Computed values

According to ωB97X-D3(BJ), gaseous NbCl4(OSiMe3) (name: tetrachloro(trimethylsiloxo)niobium) has a largest Cl-Nb-O angle of 113 degrees.